Relaxed structures from a DFT study of Ir(CH2CHCH2)3 adsorbed on Ir(211) precovered with 7.7 NH per nm²

They can include metastable forms and reference structures, such as a clean host or a free molecule. Learned potentials proposed many of the starting structures, and made any amorphous part.

A slab (C9H29Ir121N14), relaxed in rev-vdW-DF2 with the first 60 atoms held:
173
Lattice="13.643 0 0 -2.7286 13.3674 0 0 0 27.5" pbc="T T F"
Ir 6.822 0 6
Ir -0.273 1.337 6
Ir 6.276 2.674 6
Ir -0.819 4.01 6
Ir 5.73 5.347 6
Ir -1.364 6.684 6
Ir 5.184 8.02 6
Ir -1.91 9.357 6
Ir 4.639 10.694 6
Ir -2.456 12.031 6
Ir 2.183 0.446 6.788
Ir 8.732 1.782 6.788
Ir 1.637 3.119 6.788
Ir 8.186 4.456 6.788
Ir 1.091 5.792 6.788
Ir 7.64 7.129 6.788
Ir 0.546 8.466 6.788
Ir 7.094 9.803 6.788
Ir 0 11.139 6.788
Ir 6.549 12.476 6.788
Ir 11.187 0.891 7.575
Ir 4.093 2.228 7.575
Ir 10.642 3.565 7.575
Ir 3.547 4.901 7.575
Ir 10.096 6.238 7.575
Ir 3.002 7.575 7.575
Ir 9.55 8.912 7.575
Ir 2.456 10.248 7.575
Ir 9.004 11.585 7.575
Ir 1.91 12.922 7.575
Ir 0 0 8.363
Ir 6.549 1.337 8.363
Ir -0.546 2.674 8.363
Ir 6.003 4.01 8.363
Ir -1.091 5.347 8.363
Ir 5.457 6.684 8.363
Ir -1.637 8.02 8.363
Ir 4.912 9.357 8.363
Ir -2.183 10.694 8.363
Ir 4.366 12.031 8.363
Ir 9.004 0.446 9.151
Ir 1.91 1.782 9.151
Ir 8.459 3.119 9.151
Ir 1.364 4.456 9.151
Ir 7.913 5.792 9.151
Ir 0.819 7.129 9.151
Ir 7.367 8.466 9.151
Ir 0.273 9.803 9.151
Ir 6.822 11.139 9.151
Ir -0.273 12.476 9.151
Ir 4.366 0.891 9.938
Ir 10.914 2.228 9.938
Ir 3.82 3.565 9.938
Ir 10.369 4.901 9.938
Ir 3.274 6.238 9.938
Ir 9.823 7.575 9.938
Ir 2.729 8.912 9.938
Ir 9.277 10.248 9.938
Ir 2.183 11.585 9.938
Ir 8.732 12.922 9.938
Ir 13.357 1.334 10.706
Ir 6.269 2.665 10.68
Ir 12.822 4.003 10.704
Ir 5.712 5.323 10.733
Ir 12.264 6.678 10.705
Ir 5.172 8.01 10.716
Ir 11.721 9.355 10.684
Ir 4.624 10.686 10.729
Ir 11.177 12.033 10.713
Ir 4.089 13.348 10.704
Ir 7.096 9.793 11.447
Ir 6.558 12.485 11.438
Ir 2.165 0.433 11.457
Ir 8.731 1.784 11.462
Ir 1.624 3.115 11.499
Ir 8.17 4.437 11.518
Ir 1.062 5.796 11.49
Ir 7.625 7.128 11.467
Ir 0.522 8.48 11.489
Ir -0.013 11.139 11.515
Ir 11.175 0.916 12.315
Ir 4.082 2.22 12.261
Ir 10.666 3.58 12.266
Ir 3.536 4.875 12.311
Ir 10.092 6.248 12.313
Ir 3.002 7.567 12.265
Ir 9.533 8.925 12.268
Ir 2.454 10.247 12.289
Ir 8.984 11.578 12.27
Ir 1.909 12.912 12.273
Ir 6.534 1.289 13.02
Ir 11.984 8.028 13.044
Ir 13.616 0.025 13.123
Ir 13.081 2.718 13.135
Ir 12.537 5.365 13.12
Ir 5.376 6.601 13.139
Ir 4.827 9.304 13.107
Ir 11.429 10.655 13.053
Ir 4.28 11.998 13.132
Ir 6.018 3.917 13.161
Ir 1.909 1.785 13.791
Ir 1.276 4.516 13.807
Ir 7.919 5.752 13.827
Ir 0.755 7.139 13.812
Ir 9.095 0.395 13.935
Ir 8.526 3.187 13.879
Ir 0.158 9.794 13.947
Ir 6.801 11.111 13.906
Ir -0.325 12.498 13.896
Ir 7.336 8.405 14.082
Ir 4.467 1.159 14.642
Ir 3.139 6.213 14.593
Ir 9.897 7.594 14.602
Ir 9.386 10.338 14.639
Ir 8.762 12.879 14.575
N 7.671 1.578 14.676
Ir 11.041 2.15 14.738
Ir 10.49 5.067 14.708
N 1.048 0.29 14.825
N 6.476 6.721 14.811
Ir 2.727 8.923 14.755
N 5.866 9.563 14.774
Ir 2.182 11.681 14.805
N 5.384 12.223 14.782
N 5.372 3.082 14.94
Ir 3.486 3.646 14.897
N 0.814 8.467 15.327
N 0.258 11.253 15.348
N 9.689 3.436 15.536
H 7.307 1.46 15.628
N 8.636 8.762 15.606
Ir -0.653 3.892 15.703
H 6.039 6.671 15.741
H 5.401 9.581 15.697
H 4.995 12.005 15.713
H 0.643 0.176 15.763
H 5.949 3.241 15.778
H -0.394 6.454 15.903
N 2.408 13.29 15.942
N 3.508 7.494 15.995
N 3.226 10.44 15.997
N 9.354 11.713 16.038
H 11.858 8.175 16.265
H 0.433 8.367 16.279
H -0.163 11.199 16.285
C 10.96 7.553 16.391
H 9.34 3.33 16.5
C 11.228 6.095 16.502
C -0.961 5.78 16.561
H 8.4 8.691 16.605
H 3.202 13.35 16.599
C 11.274 1.451 16.743
C 2.349 3.273 16.66
H 2.199 2.192 16.776
H 1.448 5.181 16.801
H 11.422 0.377 16.865
C 1.147 4.124 16.875
H 3.035 7.392 16.908
H 2.793 10.344 16.933
H 8.818 11.586 16.911
C 3.647 3.79 17.001
C 12.437 2.243 17.163
H 10.339 7.958 17.207
H 10.351 1.734 17.279
H 10.635 5.64 17.309
H -0.262 1.728 17.372
H 4.408 3.099 17.383
H 3.727 4.814 17.38
H -0.553 5.86 17.585
C 12.194 3.532 17.683
H 11.146 3.829 17.773
H 0.843 3.945 17.922
H 12.825 3.957 18.462
